We ran HSE on hexagonal GeN2Sn (P6_3/mmc) and found that its lowest ω_opt(Γ) (< 0 if imaginary) is -79.75 1/cm.

When orthorhombic HfO4Sr2 (Pbam) is calculated with GGA-PBEsol, the lowest ω_opt(Γ) (< 0 if imaginary) is 59.93 1/cm, the average high-frequency dielectric constant is 4.062 and the directionally averaged long-wavelength refractive index is 2.015.

We ran r²SCAN on monoclinic CFe2Si2Y2 (C2/m) (at 1.5 GPa) and found that its lowest ω_opt(Γ) (< 0 if imaginary) is 150.5 1/cm.

We ran GGA-PBEsol on orthorhombic LaScSi2 (Amm2) and found that its lowest ω_opt(Γ) (< 0 if imaginary) is 155.6 1/cm, its e-ph coupling constant is 0.346 and its conduction-electron mean free path at 300 K is 4.088 nm.

We ran GGA-PBEsol on tetragonal Ga4InP5 (I-4) and found that its lowest ω_opt(Γ) (< 0 if imaginary) is 95.53 1/cm, its average high-frequency dielectric constant is 10.83, its directionally averaged lattice thermal conductivity κL at 300 K is 44.37 W/m·K, its lattice thermal conductivity perpendicular to the c axis at 300 K is 44.51 W/m·K, its lattice contribution to the c-axis thermal conductivity at 300 K is 44.07 W/m·K and its average lattice thermal conductivity of the isotopically pure crystal at 300 K is 46.21 W/m·K.

We ran HSE on ScMn2Si2 (I4/mmm) (remark: doubtful) and found that its lowest ω_opt(Γ) (< 0 if imaginary) is 170.4 1/cm.

When orthorhombic Ir2NiSc3 (Cmmm) is calculated with MACE-MPA-0 (machine-learned potential), the lowest ω_opt(Γ) (< 0 if imaginary) is 74.33 1/cm.

When rhombohedral LiNO3 (R32) is calculated with vdW-DF-cx, the lowest ω_opt(Γ) (< 0 if imaginary) is 105.3 1/cm.

When orthorhombic Ca2CuO3 (Immm) (+1% uniaxial strain along [001]) is calculated with r²SCAN, the lowest ω_opt(Γ) (< 0 if imaginary) is 163.8 1/cm.

We ran rev-vdW-DF2 on keutschite (AgAsCu2S4) and found that its lowest ω_opt(Γ) (< 0 if imaginary) is 28.49 1/cm.

We ran GGA-PBEsol on monoclinic MgPbSe4SnZn (P2/m) and found that its lowest ω_opt(Γ) (< 0 if imaginary) is 35.91 1/cm.

We ran HSE on tetragonal BiCaMg (I4/mmm) and found that its lowest ω_opt(Γ) (< 0 if imaginary) is 54.64 1/cm.